Calculated properties

Crystal & Space group & Case & Theory & Remark & Isotropic part of the ²⁹Si hyperfine tensor [MHz] & ²⁹Si anisotropic hyperfine parameter b (with A∥ = a + 2b) [MHz] \\
\hline
diamond cubic Si & Fd-3m & Ge on Si's site next to Zn on Si's site, charge 0, spin 1, about Cs symmetry, nucleus: Si with 4 Si at 2.36 to 2.37 Å, 6.68 Å from the atom with the most spin, mean of 2 alike & DD-PBE0 on HSE06 geometries & the ground state is unsure; the isotropic part lacks core polarization & -4.78 & -2.17 \\